First-principles data

## CdZnSi2As4 (space group I-4)
optB88-vdW results
computed max. energy gap near EF: 0.790 eV
computed gap between the highest occupied and lowest unoccupied levels: 0.790 eV

## monoclinic Al1 Ga2 In1 Se6 (space group #15)
rSCAN results
computed E_gap: 0.66 eV

## cubic Te (001) (space group #221), 9.7 Å thin film
mBEEF results
remark: doubtful
density of states within about 0.2 eV of the Fermi energy: 0.679 states/eV per atom

## orthorhombic Ru5 Si3 (space group #55), Ge incorporated on the Si sublattice (Ge_Si) (8-fold site), site fraction 1/12
LDA results
density of states within about 0.4 eV of the Fermi energy: 0.810 states/eV per atom